Simulation summary

ZnSr₃Sb₂O₉ (P3̄m1), electrons in the conduction band | r2SCAN+SOC | Seebeck coefficient at 600 K (doping 1e+18 per cm³) -402 μV/K | Seebeck coefficient at 600 K (doping 1e+19 per cm³) -212 μV/K | Seebeck coefficient at 600 K (doping 1e+20 per cm³) -70 μV/K
trigonal trimagnesium dibismuthide | HSE06+SOC | undoped Seebeck coefficient with scattering by density of states (300 K) -33 μV/K | undoped Seebeck coefficient with scattering by density of states (600 K) -48 μV/K | undoped Seebeck coefficient with scattering by density of states (900 K) -48 μV/K
Ba3BPS7 (Pnma) | r2SCAN+rVV10 | rms displacement at 298 K (P, a) 0.101 Å | rms displacement at 298 K (P, b) 0.096 Å | rms displacement at 298 K (P, c) 0.102 Å | rms displacement at 298 K (S, a) 0.130 Å | rms displacement at 298 K (S, b) 0.121 Å | rms displacement at 298 K (S, c) 0.121 Å
InSeS (P2₁/c), electrons in the conduction band | r2SCAN+SOC | Seebeck coefficient at 300 K (doping 1e+18 per cm³) -496 μV/K | Seebeck coefficient at 300 K (doping 1e+19 per cm³) -300 μV/K | Seebeck coefficient at 300 K (doping 1e+20 per cm³) -127 μV/K | Seebeck coefficient at 300 K (doping 1e+21 per cm³) -25 μV/K